Calculated properties

The reaction Mg(Me2amd)2* + 2 H* (on O) → Mg vacancy holding 2 H + Mg(Me2amd)2(g) (Me2amd = N,N'-dimethylacetamidinate) at a top Mg atom (originally bonded to 5 O) on clean MgO(100) surface (A = 1.41 nm² per surface cell) was studied in RPBE//r2SCAN+rVV10 (remark: not checked against measurements; a state may be metastable), where its energy to desorb the etch product equals 0.38 eV.